Q: What does MACE-MPA-0 (machine-learned potential) give for MoCr2WHf2 [C2/m]?
A: The formation energy is -0.13 eV per atom.

Task: estimate the HSE06 result for Al2Cd2SiGeO8F2 [C2].
Answer: formation energy -2.46 eV per atom

Q: What does MS-PBEl give for Sn4Y6CdMg [P4/mmm] (remark: doubtful: it includes the strain energy of another functional's geometry)?
A: The formation energy is -0.57 eV per atom.

Q: What does LDA give for AgZr2 [Cmmm] (remark: doubtful: it includes the strain energy of another functional's geometry)?
A: The formation energy is 0.00 eV per atom.

Task: estimate the PBEsol result for PbCuF6 [P-31c].
Answer: formation energy -1.73 eV per atom

Q: What does r2SCAN give for AlIrZrMg [F-43m]?
A: The formation energy is -0.75 eV per atom.

Task: estimate the MACE-MPA-0 (machine-learned potential) result for BiSnAg2Au [P3m1].
Answer: formation energy 0.11 eV per atom

Q: What does SOGGA11 give for PtMo5Nb6 [Immm]?
A: The formation energy is -0.24 eV per atom.

Task: estimate the PBEsol result for GaFeCr2 [F-43m] (remark: doubtful).
Answer: formation energy 0.01 eV per atom

Task: estimate the r2SCAN result for PrSeCl [P4/nmm].
Answer: formation energy -2.50 eV per atom

Q: What does SevenNet-l3i5 (machine-learned potential) give for CuCoAgIr [P3m1]?
A: The formation energy is 0.18 eV per atom.

Task: estimate the r2SCAN result for TaV2C2 [C2/c].
Answer: formation energy -0.62 eV per atom

Q: What does PBEsol give for Y3MoS6 [R-3] (remark: not the ground state)?
A: The formation energy is -1.65 eV per atom.

Task: estimate the r2SCAN result for Zr6N6TeS2 [P-31m].
Answer: formation energy -1.83 eV per atom

Q: What does r2SCAN+rVV10 give for W2Ti2S3Te5 [P3m1]?
A: The formation energy is -0.64 eV per atom.

Task: estimate the MACE-MPA-0 (machine-learned potential) result for dicobalt nitride (Co2N) [P-31m].
Answer: formation energy 0.07 eV per atom

Task: estimate the PBEsol result for PtCu6In [P-6m2].
Answer: formation energy -0.06 eV per atom

Q: What does PBEsol give for RuRhNiAg [Cmm2]?
A: The formation energy is 0.39 eV per atom.

Q: What does r2SCAN give for GaInSbAs [Pmm2]?
A: The formation energy is -0.28 eV per atom.

Q: What does r2SCAN give for CoCaC [P4/nmm]?
A: The formation energy is -0.13 eV per atom.

Task: estimate the AM05 result for In2Ta3S6 [R32] (remark: doubtful: it includes the strain energy of another functional's geometry).
Answer: formation energy -1.01 eV per atom

Task: estimate the r2SCAN+D3(BJ) result for C6F4S4 [P21/c].
Answer: formation energy -0.32 eV per atom

Task: estimate the PBEsol result for LaMg2Lu [Fm-3m].
Answer: formation energy -0.06 eV per atom

Task: estimate the SevenNet-l3i5 (machine-learned potential) result for Fe2AgSbTe4 [I-42m] (remark: not the ground state; doubtful: it relaxed to a cell whose proportions differ from the given one's by over 8%).
Answer: formation energy 0.09 eV per atom

Task: estimate the HSE06 result for Al4CuRu [C2/m] (remark: doubtful: it includes the strain energy of another functional's geometry).
Answer: formation energy -0.45 eV per atom

Task: estimate the MS2 result for ZnNa2GeTe4 [I-4] (remark: doubtful: it includes the strain energy of another functional's geometry).
Answer: formation energy -0.50 eV per atom

Q: What does r2SCAN give for PbHf2In4O12 [P1]?
A: The formation energy is -2.34 eV per atom.

Task: estimate the MACE-MPA-0 (machine-learned potential) result for Mn2W [Fd-3m].
Answer: formation energy -0.11 eV per atom

Task: estimate the MS2 result for Bi3Mg4K [R-3m].
Answer: formation energy -0.29 eV per atom

Task: estimate the r2SCAN+rVV10 result for Cr2Ti3 [R-3m] (remark: doubtful: it includes the strain energy of another functional's geometry).
Answer: formation energy 0.11 eV per atom

Task: estimate the MACE-MPA-0 (machine-learned potential) result for Pt5Co2SiGe3 [P3m1].
Answer: formation energy -0.25 eV per atom

Q: What does PBEsol give for CdGeO3 [R-3c]?
A: The formation energy is -1.46 eV per atom.